First-principles data

Cs2IrOCl5 in Cmcm / r2SCAN+rVV10 / average atomic basin volume of cesium from Bader analysis 35.3 Å³ / average atomic basin volume of iridium from Bader analysis 13.5 Å³ / average atomic basin volume of oxygen from Bader analysis 17.6 Å³ / average atomic basin volume of chlorine from Bader analysis 28.9 Å³
bismuth antimonide (BiSb) in Imm2 / r2SCAN+rVV10 / average atomic basin volume of bismuth from Bader analysis 31.9 Å³ / average atomic basin volume of antimony from Bader analysis 34.2 Å³
DyBi2O4I in P4/mmm / DFT (r2SCAN) / average atomic basin volume of dysprosium from Bader analysis 13.1 Å³ / average atomic basin volume of bismuth from Bader analysis 20.4 Å³ / average atomic basin volume of oxygen from Bader analysis 13.4 Å³ / average atomic basin volume of iodine from Bader analysis 40.1 Å³
CaYV2O6 in P21 / r2SCAN+U / average atomic basin volume of calcium from Bader analysis 11.2 Å³ / average atomic basin volume of yttrium from Bader analysis 11.9 Å³ / average atomic basin volume of vanadium from Bader analysis 7.2 Å³ / average atomic basin volume of oxygen from Bader analysis 12.1 Å³
Pd5Bi4 in I4/m / DFT (r2SCAN) / average atomic basin volume of palladium from Bader analysis 18.5 Å³ / average atomic basin volume of bismuth from Bader analysis 28.7 Å³
Ba2Ga3Si in Fmmm / DFT (r2SCAN) / average atomic basin volume of barium from Bader analysis 29.2 Å³ / average atomic basin volume of gallium from Bader analysis 26.5 Å³ / average atomic basin volume of silicon from Bader analysis 29.3 Å³
SrVO2(SeO3)F in Pbca / DFT (r2SCAN) / average atomic basin volume of strontium from Bader analysis 16.7 Å³ / average atomic basin volume of vanadium from Bader analysis 6.6 Å³ / average atomic basin volume of selenium from Bader analysis 15.5 Å³ / average atomic basin volume of oxygen from Bader analysis 15.0 Å³ / average atomic basin volume of fluorine from Bader analysis 13.1 Å³
C10H14N2O4Se in P21 / r2SCAN+rVV10 / average atomic basin volume of carbon from Bader analysis 7.5 Å³ / average atomic basin volume of hydrogen from Bader analysis 5.3 Å³ / average atomic basin volume of oxygen from Bader analysis 16.3 Å³ / average atomic basin volume of nitrogen from Bader analysis 11.9 Å³ / average atomic basin volume of selenium from Bader analysis 30.6 Å³